Calculated properties

- CoSi (P2₁3), freestanding 0.59-nm-diameter nanowire oriented along the [111] direction, 20 atoms per repeat, as Co10Si10, 300 K, current along the wire: r²SCAN (remark: not checked against measurements; a lower magnetic state may have been missed; magnetic here, unlike the bulk, perhaps spuriously) ballistic conductance 1.12 G₀, ballistic conductance per cross-sectional area 0.312 ×10¹⁵ S/m², ratio to the bulk's ballistic conductance per area 4.63, ratio to the bulk's conductivity (at the same constant relaxation time) 7.89, share of the ballistic conductance in the majority spin channel 1.0 %